{"formula": "rhombohedral Fe₃Co₄", "sg": "R-3m, no. 166", "xc": "MEAM (force field)", "Voigt–Reuss–Hill shear modulus [GPa]": 88.67, "E_Hill [GPa]": 235.2, "c11 [GPa]": 314.1, "c12 [GPa]": 143.4, "c13 [GPa]": 190.7, "c33 [GPa]": 385.2}
{"formula": "orthorhombic B₄P₂AsSb", "sg": "Pmm2, no. 25", "xc": "MACE-MPA-0 (machine-learned potential)", "Voigt–Reuss–Hill shear modulus [GPa]": 66.12, "E_Hill [GPa]": 174.0, "Poisson's ratio (Hill)": 0.316, "Vickers hardness predicted by an empirical model [GPa]": 9.984, "longitudinal acoustic velocity (polycrystalline average) [km s⁻¹]": 7.354, "polycrystalline shear wave velocity [km s⁻¹]": 3.814}
{"formula": "Pd4Ga3Si", "sg": "R3", "xc": "PET-MAD-S 1.6 (machine-learned potential)", "Voigt–Reuss–Hill shear modulus [GPa]": 48.67, "E_Hill [GPa]": 130.8, "c11 [GPa]": 196.8, "c12 [GPa]": 106.4, "c13 [GPa]": 106.3, "c33 [GPa]": 222.4}
{"formula": "cubic RuTe₂", "xc": "DFT-PBEsol", "remark": "doubtful", "Voigt–Reuss–Hill shear modulus [GPa]": 83.96, "E_Hill [GPa]": 206.7, "c11 [GPa]": 265.3, "c12 [GPa]": 59.26, "c44 [GPa]": 73.21, "Poisson's ratio (Hill)": 0.231}
{"formula": "Ga3NAs2", "sg": "I-4m2", "xc": "PET-OMat-S (machine-learned potential)", "Voigt–Reuss–Hill shear modulus [GPa]": 48.32, "E_Hill [GPa]": 120.3, "c11 [GPa]": 160.7, "c12 [GPa]": 26.31, "c13 [GPa]": 53.78, "c33 [GPa]": 118.0}
{"formula": "trigonal K₃NaSe₂O₈", "sg": "P-3m1, no. 164", "case": "in the unit cell of K₃NaS₂O₈", "xc": "DFT-PBEsol", "Voigt–Reuss–Hill shear modulus [GPa]": 24.92, "E_Hill [GPa]": 63.82, "c11 [GPa]": 82.58, "c12 [GPa]": 32.42, "c13 [GPa]": 23.63}
{"formula": "tetragonal CaMnSb₂", "sg": "I4/mmm, no. 139", "xc": "PET-OMat-S (machine-learned potential)", "remark": "not the ground state", "Voigt–Reuss–Hill shear modulus [GPa]": 19.31, "E_Hill [GPa]": 48.36, "c11 [GPa]": 71.31, "c12 [GPa]": 22.87, "c13 [GPa]": 19.09, "c33 [GPa]": 40.19}
{"formula": "orthorhombic InGa₃Sb₄", "sg": "Pmm2, no. 25", "xc": "PET-OMAD-S (machine-learned potential)", "Voigt–Reuss–Hill shear modulus [GPa]": 24.17, "E_Hill [GPa]": 61.83, "Poisson's ratio (Hill)": 0.279, "Vickers hardness predicted by an empirical model [GPa]": 3.650, "longitudinal acoustic velocity (polycrystalline average) [km s⁻¹]": 3.746, "polycrystalline shear wave velocity [km s⁻¹]": 2.074}
{"formula": "tetragonal MgZr₂As₃Cl", "sg": "P4/mmm, no. 123", "xc": "MACE-MPA-0 (machine-learned potential)", "Voigt–Reuss–Hill shear modulus [GPa]": 34.62, "E_Hill [GPa]": 88.45, "c11 [GPa]": 122.2, "c12 [GPa]": 64.55, "c13 [GPa]": 13.70, "c33 [GPa]": 167.9}
{"formula": "orthorhombic ZrGeO₄", "sg": "Pmn2₁, no. 31", "xc": "rigid-ion Morse (force field)", "Voigt–Reuss–Hill shear modulus [GPa]": 120.7, "E_Hill [GPa]": 315.2}
{"formula": "hexagonal Ni₇Si₄", "sg": "P-6m2, no. 187", "xc": "MACE-MPA-0 (machine-learned potential)", "Voigt–Reuss–Hill shear modulus [GPa]": 60.67, "E_Hill [GPa]": 163.6, "c11 [GPa]": 298.5, "c12 [GPa]": 197.8, "c13 [GPa]": 89.24, "c33 [GPa]": 287.7}
{"formula": "cubic CTiO₄", "sg": "F-43m, no. 216", "xc": "DFT-PBEsol", "Voigt–Reuss–Hill shear modulus [GPa]": 34.60, "E_Hill [GPa]": 95.85, "c11 [GPa]": 169.1, "c12 [GPa]": 124.2, "c44 [GPa]": 46.30}